## orthorhombic VMnB4 (space group No. 47), +1.2% biaxial strain parallel to (100)
GGA-PBE results
volume: 8 Å³/atom